Formula, Symmetry, System, Theory, Result
rhombohedral Co3Pt3Ni, R3m, "Pd-for-Pt substitution (next to 3 Ni and 9 Pt), Pd doping level: 8.33%", GGA-PBEsol, density of states within about 0.4 eV of the Fermi energy 1.154 states/eV per atom; spin polarization around the Fermi energy -55.44 %; total spin moment ms of the cell 27.32 Bohr magnetons; largest single-site spin moment (m_max) 1.942 Bohr magnetons
trigonal Fe2Co, P-3m1, "Ni-for-Co substitution, site fraction 1/9", GGA-PBEsol, cell parameter a 3.959 Å; cell length c 2.440 Å; average distance from the dopant site to its 8 nearest neighbors 2.440 Å; volume change per atom -0.015 %